Calculated properties

compound, system, method, remark, enthalpy at 298 K relative to the separated reactants [kJ/mol]
an intermediate of the gas-phase ligand exchange BCl3 + BH3 → BHCl2 + BH2Cl, "singlet, with both the old and the new bonds", PBE0-D3(BJ)//ωB97X-D3(BJ), not checked against measurements, -57.8
pre-reaction complex of the gas-phase protolysis Zn(C2H5)2 + N2H4 → Zn(NH2NH)(C2H5) + C2H6, singlet, PBE0-D3(BJ)//ωB97X-D3(BJ), not checked against measurements, -41.3
reactant complex of the gas-phase oxidative addition Rh(Me-amd)(CO) + NH3 → RhH(Me-amd)(NH2)(CO), "singlet; Me-amd: N,N'-dimethylacetamidinate", PBE0-D3(BJ)//ωB97X-D3(BJ), not checked against measurements, -136.4
reactant complex of the gas-phase reaction HfCpCl3 + SiH3NHSiH3 → Hf(N(SiH3)2)Cl3 + CpH, singlet; second reactant: a molecular model of an imide bridge; surface modeled: silicon nitride, ωB97M-V//ωB97X-D3(BJ), not checked against measurements, -36.0
product adduct of the vapor-phase abstraction step RhF6 + SiH3 → RhF5 + SiH3F, triplet, PW6B95-D3(BJ)//ωB97X-D3(BJ), not checked against measurements, -531.5
reactant complex of the gas-phase reaction HCl + Si(NH2)3 → H + SiCl(NH2)3, "doublet; second reactant: a molecular model of a K centre, which is a threefold Si with an unpaired electron; surface modeled: silicon nitride", r2SCAN-D4//ωB97X-D3(BJ), not checked against measurements, -38.4
the reactant complex of the gas-phase abstraction MoI4 + SiH3 → MoI3 + SiH3I, quartet, PW6B95-D3(BJ)//ωB97X-D3(BJ), not checked against measurements, -89.8
reactant complex of the gas-phase reaction Al(CH3CH(CH3)O)(CH3)2 + cyclo[CH2SiH2CH2SiH2] → Al(CH2SiH2CH2SiH2CH3)(CH3CH(CH3)O)(CH3), singlet; second reactant: a molecular model of a carbosilane ring of two Si; surface modeled: a low-k organosilicate, r2SCAN-D4//ωB97X-D3(BJ), not checked against measurements, -28.7
an intermediate of the gas-phase ligand exchange TaBr5 + Al(CH3)3 → Ta(CH3)Br4 + Al(CH3)2Br, "singlet, with both the old and the new bonds", PW6B95-D3(BJ)//ωB97X-D3(BJ), not checked against measurements, -81.9
pre-reaction complex of the gas-phase protolysis NbCl5 + (CH3)3CNH2 → Nb((CH3)3CNH)Cl4 + HCl, singlet, PW6B95-D3(BJ)//ωB97X-D3(BJ), not checked against measurements, -115.3
entrance-channel complex of the gas-phase ScCl3 + Zn(C2H5)2 → Sc(C2H5)Cl2 + Zn(C2H5)Cl exchange reaction, singlet, r2SCAN-D4//ωB97X-D3(BJ), not checked against measurements, -122.7
product complex of the gas-phase ligand exchange Rh(hfac)(CO)2 + Al(CH3)3 → Rh(CH3)(CO)2 + Al(hfac)(CH3)2, singlet; hfac: hexafluoroacetylacetonate, PW6B95-D3(BJ)//ωB97X-D3(BJ), not checked against measurements, -158.6
pre-reaction complex of the gas-phase protolysis HfF4 + N2H4 → Hf(NH2NH)F3 + HF, singlet, PBE0-D3(BJ)//ωB97X-D3(BJ), not checked against measurements, -101.9
entrance-channel complex of the gas-phase MoO2Cl2 + BH3 → MoH(O)2Cl + BH2Cl exchange reaction, singlet, PBE0-D3(BJ)//ωB97X-D3(BJ), not checked against measurements, -92.6
product complex of the gas-phase ligand exchange Ti(N(CH3)2)3Cp + BH3 → TiH(N(CH3)2)2Cp + BH2N(CH3)2, singlet, r2SCAN-D4//ωB97X-D3(BJ), not checked against measurements, -154.7
reactant complex of the gas-phase reaction CH3C(O)OH + SiH(OSiH3)3 → H2 + Si(OSiH3)3(OC(O)(CH3)), singlet; second reactant: a molecular model of a hydride; surface modeled: silica, PW6B95-D3(BJ)//ωB97X-D3(BJ), not checked against measurements, -28.0
the reactant complex of the gas-phase protolysis BCl3 + HN(CH3)2 → BCl2N(CH3)2 + HCl, singlet, PW6B95-D3(BJ)//ωB97X-D3(BJ), not checked against measurements, -124.8
the reactant complex of the gas-phase abstraction AlH(CH3)2 + OH → Al(CH3)2 + H2O, doublet, r2SCAN-D4//ωB97X-D3(BJ), not checked against measurements, -237.1
the product complex of the gas-phase reaction Hf(N(CH3)2)3Cp + cyclo[NHSiH2NHSiH2] → Hf(cyclo[NSiH2NHSiH2])(N(CH3)2)2Cp + HN(CH3)2, singlet; second reactant: a molecular model of a silazane ring of two Si; surface modeled: silicon nitride, ωB97M-V//ωB97X-D3(BJ), not checked against measurements; a structure keeps a stray imaginary mode, -84.2
the reactant complex of the gas-phase oxygen transfer Co(CO)2(NO) + N2O → CoO(CO)2(NO) + N2, singlet, PW6B95-D3(BJ)//ωB97X-D3(BJ), not checked against measurements; spin-contaminated, -41.7
intermediate formed when TiI4 undergoes gas-phase ligand exchange with AlH3 to yield TiHI3 and AlH2I, "singlet, with both the old and the new bonds", r2SCAN-D4//ωB97X-D3(BJ), not checked against measurements, -94.5
the reactant complex of the gas-phase abstraction Ni(dmap)2 + OH → Ni(CH3N(CH3)CHCH(CH3)O)(dmap) + H2O, doublet; dmap: 1-dimethylamino-2-propoxide, r2SCAN-D4//ωB97X-D3(BJ), not checked against measurements, -186.3
gas-phase MoOF4···Si(OOH)(OSiH3)3 reactant complex leading to MoO(OOSi(OSiH3)3)F3 + HF, singlet; second reactant: a molecular model of a hydroperoxide; surface modeled: silica, PW6B95-D3(BJ)//ωB97X-D3(BJ), not checked against measurements, -75.5
complex formed by HfI4 and SiH3N(CH3)2 in the gas phase before they exchange ligands to produce Hf(N(CH3)2)I3 and SiH3I, singlet, PW6B95-D3(BJ)//ωB97X-D3(BJ), not checked against measurements, -62.2